Calculated properties

Task: estimate the TASK result for HCl (No. 107) (at 1.5 gigapascals).
Answer: calculated direct band gap 7.729 eV

Task: estimate the HSE06 hybrid DFT result for CrPt3As2 (Ibam) (remark: not the ground state).
Answer: net magnetization 0.53 μB per atom

Task: estimate the HSE06 hybrid DFT result for antiperovskite Ni3GaC.
Answer: D(E) averaged from about 0.2 eV below to about 0.2 eV above E_F 0.291 states/eV per atom, shear modulus (VRH average) 69.54 GPa, E_Hill 188.6 GPa, second-order elastic constant C11 373.2 GPa, second-order elastic constant C12 141.6 GPa and second-order elastic constant C44 48.79 GPa

Task: estimate the HSE06 hybrid DFT result for AsTe (No. 225) (+1% axial strain along [001] at fixed cross-section).
Answer: calculated electronic band gap 0.00 eV

Task: estimate the r2SCAN meta-GGA result for ZrFe2Sb (P63/mmc) (remark: not the ground state).
Answer: K_0 117 GPa

Q: What does DFT-LDA give for W5Mn3 (No. 139) (in the unit cell of Fe5Mn3)?
A: The D(E) averaged from about 0.2 eV below to about 0.2 eV above E_F is 0.847 states/eV per atom.

Task: estimate the r2SCAN meta-GGA result for Y4CdAuZn2 (No. 25).
Answer: formation energy -0.54 eV/atom

Task: estimate the CHGNet 0.3.0 (machine-learned potential) result for PtSeO4 (No. 63).
Answer: minimum optical phonon frequency ω_min at the Γ point (imaginary modes negative) 72.71 cm^-1

Task: estimate the PET-OMAD-S+D3(BJ) (machine-learned potential) result for TeSe3O8 (No. 6) (uniaxial strain ε = +1% along [010]).
Answer: V/N 13.8 Å3/atom

Task: estimate the M06-HF result for HfSi3C4 (No. 38) (Pm-ordered).
Answer: photon energy at which the absorption coefficient reaches 10 μm⁻¹ 7.592 eV, power reflection coefficient at 589 nm 15.82 %, 589 nm refractive index 2.321, extinction coefficient k at 589 nm 0.000, 193 nm refractive index 2.732 and extinction coefficient k at 193 nm 0.000

Q: What does DFT (PBEsol) give for CsSrP (No. 129)?
A: The formation energy is -0.75 eV/atom.

Task: estimate the HSE06 hybrid DFT result for Sr2Cu2GaGe3 (No. 38).
Answer: calculated electronic band gap 0.00 eV

Q: What does HSE06 hybrid DFT give for K2CuAuI6 (No. 139)?
A: The calculated direct band gap is 1.398 eV.

Q: What does PET-MAD-S 1.6 (machine-learned potential) give for Zn5HgSSe5 (R3)?
A: The K_0 is 60 GPa.

Q: What does rVV10 give for C16F8I2 (No. 14) (at 4 gigapascals)?
A: The calculated electronic band gap is 1.85 eV.

Q: What does PET-MAD-S 1.6 (machine-learned potential) give for CuAu-I ordered InGaAs2 (P-4m2)?
A: The V/N is 25.6 Å3/atom.